Computed values

According to r2SCAN-D4//ωB97X-D3(BJ), the gas-phase dissociative ionization e⁻ + BCl2(OMe) → BCl2 + OCH3⁺ (rearranged) + 2 e⁻ (remark: not checked against measurements) has a minimum energy thermochemically required for the reaction at 0 K of 12.88 eV.
At the collision theory for hard spheres 5 Å across level, the insertion reaction WCl₅ + SiF₂ → W(SiClF₂)Cl₄ in the gas phase (remark: not checked against measurements; no saddle was found, and the real rate may be far lower; may be far slower at low pressure) shows a log10 of the upper-bound bimolecular rate constant in cm³/(molecule·s) at 100 °C (high-pressure limit) of -9.5, a log10 of the upper-bound bimolecular rate constant in cm³/(molecule·s) at 200 °C (high-pressure limit) of -9.5, a log10 of the upper-bound bimolecular rate constant in cm³/(molecule·s) at 300 °C (high-pressure limit) of -9.4 and a log10 of the upper-bound bimolecular rate constant in cm³/(molecule·s) at 400 °C (high-pressure limit) of -9.4.